DFT results

With rev-vdW-DF2, we obtain for the band of the O-H stretch of weakly hydrogen-bonded OH bonded to Si (one mode per cell) at the reacting site after the step O-SiMe3* + AlMe2(OiPr) → O-AlMe(OiPr)* + SiMe4 (earlier: SiMe3(NMe2) binds at O-H and loses NMe2 as HNMe2) on (101)-oriented alpha-cristobalite SiO₂ with 4.9 Q3 Si-OH surface sites per nm² (1.6 nm² cell) (remark: the product may have lower forms) a mean bond distance of the stretching bonds of 0.984 Å.

With r²SCAN on HSE06 geometries, we obtain for the complex formed by Fe replacing Ga and Li in an interstitial position in monoclinic Ga₂O₃ (charge +1, spin 5/2, on the Ga site with 6 O at a mean 2.00 Å, about C1 symmetry, nucleus: O with 2 Ga at 1.84 Å and 1 Fe at 1.95 Å, 1.95 Å from the atom with the most spin) an e²qQ/h for ¹⁷O of 5.62 MHz and a Voronoi spin population of the atom of 0.132 electrons.

Calculations on Hf replacing Al in Al₄Sb₃As in P4̄3m (an ordered alloy) with DD-RSH-CAM (remark: spin-orbit coupling matters here, and is left out; less sure for a partly filled d or f shell; this method missed its lab check) yield a transition level ε(0/1+) measured from the VBM of 1.12 eV and a transition level ε(0/1+) measured down from the CBM of 0.36 eV.

With optB88-vdW//rev-vdW-DF2, we obtain for the reaction MoO2* → MoO* + O* on Mo(110) precovered with 7.1 C per nm² (1.12 nm² cell) (remark: the same calculation in rev-vdW-DF2 missed its lab check on clean surfaces' barriers; the surface itself rearranges; the layer has a lower arrangement that the search missed; the search may have missed a lower arrangement of the layer; may include a further rebuilding of the surface) an E_TS − E_IS, with the adsorbed reactant as initial state of 1.33 eV.

Calculations on Hf/Cu(110) (single adatom) with PBEsol (remark: the same calculation in r2SCAN+rVV10 missed its lab check on metal adatoms; the adatom is metastable, as it's lower once it enters or rearranges the surface; the adatom is partly embedded, or the surface buckles under it) yield an adsorption energy referenced to the isolated gas-phase atom (negative if bound) of -5.951 eV.

With transition-state theory on RPBE with PBEsol's prefactor, we obtain for a single Al adatom on the V(110) surface (remark: the same calculation in r2SCAN+rVV10 missed its lab check on barriers; the slab's magnetism may be an artefact; only a scale, as the barrier is under 3 kT) a hopping rate per path in the easiest direction at 100 °C of 1.8e+11 s⁻¹, a hopping rate per path in the easiest direction at 250 °C of 3.9e+11 s⁻¹ and a hopping rate per path in the easiest direction at 400 °C of 6e+11 s⁻¹.

With optB88-vdW//rev-vdW-DF2, we obtain for atomic H adsorbed on Al-terminated θ-CuAl2(001) precovered with 13.7 H per nm² (1.83 nm² cell) (remark: the same calculation in rev-vdW-DF2 missed its lab check on clean surfaces; the surface itself rearranges; may include a further rebuilding of the surface; the clean surface's cell may differ in width) a shift in adsorption energy vs. the clean surface (positive if weaker) of -0.01 eV.

Calculations on zinc blende AlN with Ca on 25% of the cation sites and Ge on 25% of the cation sites (stress-free, one quasi-random Al24Ca12Ge12N48 cell) with r²SCAN+rVV10 yield an average Bader charge of Al of 2.48 e, an average Bader charge of Ge of 1.99 e, an average Bader charge of Ca of 1.43 e and an average Bader charge of N of -2.09 e.

Calculations on the band of the antisymmetric stretch of H bonded to Hf and Si (the lower in wavenumber of 2 such; one mode per cell) at the reacting site after the step O-H* + SiH3(NSi2H6) → O-SiH3* + disilazane on hydroxyl-terminated monoclinic HfO₂(1̄11) with 2.3 terminal and 2.3 bridged OH per nm² (1.3 nm² cell) with PBEsol (remark: such values missed their lab check in r2SCAN+rVV10; the product may have lower forms) yield a harmonic vibrational frequency of 1434 cm^-1.

With ωB97M-V/SMD//B3LYP-D4, we obtain for the aqueous cleavage of the Si-O bond of Si(OH)2F-OSi(OH)3 (a cluster model of SiO2) by F⁻ (6 further explicit waters, etchant at 1 mol/L, associative path) (remark: this method missed its lab check; the change with temperature is unreliable) an overall free-energy barrier ΔG‡ (80 °C, largest climb from the reactants or any earlier minimum) of 60.2 kJ/mol and a log₁₀(k_TST/s⁻¹) per bond (80 °C, [etchant] = 1 M) of 4.0.

Calculations on Rh replacing Ga in AlGaSb₂ in P4̄m2 (an ordered alloy, with the pure elements as reservoirs) with r²SCAN+rVV10 with HSE06 band edges (remark: a lower state may be missing; not checked against measurements) yield a formation energy with the Fermi level at midgap of 1.70 eV and an energetically most favorable charge state, Fermi level halfway between VBM and CBM of 0.00 e.

Calculations on Mo in an interstitial position in zinc-blende GaAs (net spin 2 μB at charge +2 and 1 μB at charge +1) with r2SCAN yield a configuration coordinate displacement ΔQ for the +2/+1 transition of 2.59 amu^½ Å and a max. atomic displacement, +2/+1 of 0.11 Å.

Calculations on AlN in the flat-layer P6_3/mmc-type hexagonal structure (planarity imposed), with Be on 12.5% and Ge on 12.5% of cation sites (stress-free, one quasi-random Al36Be6Ge6N48 cell) with LDA (remark: the same calculation in HSE06 missed its lab check) yield a calculated band gap (counting any defect levels) of 1.9 eV.

With ωB97X-D3(BJ), we obtain for the gas-phase addition MoOCl4 + SiH3N(CH3)2 → Mo(N(CH3)2)(SiH3O)Cl4 a Hirshfeld partial charge on the Mo atom of the first reactant of 0.82 e, a length of the silicon–nitrogen bond that reacts in the second reactant of 1.72 Å, a Si–N Mayer bond order in the second reactant (reacting bond) of 1.11 and a Hirshfeld atomic charge q(Si) in the second reactant of 0.34 e.

Calculations on an O atom (bonded to 1 In and 3 Zn; 2.70 Å from the defect) at an O vacancy (charge 0; the missing O was bonded to 1 In and 2 Zn; nearest metals Zn at 1.7 Å, In at 1.8 Å, Zn at 2.4 Å, In at 3.5 Å and In at 3.5 Å) in amorphous In-Zn-O with In:Zn = 2:1 with r2SCAN (remark: such values missed their lab check; a learned potential made the glass; includes a lasting rearrangement of the glass; the sign means little, as η is near 1) yield a ¹⁷O quadrupole coupling C_Q (eQV_zz/h) of 4.02 MHz and a η (EFG) of 0.91.

Calculations on the reaction 5 Ti(N(CH3)2)4(g) + 6 Si2Cl6(g) → Ti5Si3(s) + 9 SiCl4(g) + 20 CH3NCH2(g) + 10 H2(g) with rev-vdW-DF2 (remark: this method missed its lab check, putting depositions too far uphill) yield an electronic contribution to the reaction energy of 26.36 eV, a reaction free energy at 200 °C with each gas at 1 bar of 4.48 eV, a reaction free energy at 300 °C with each gas at 1 bar of 0.67 eV and a reaction free energy at 400 °C with each gas at 1 bar of -3.15 eV.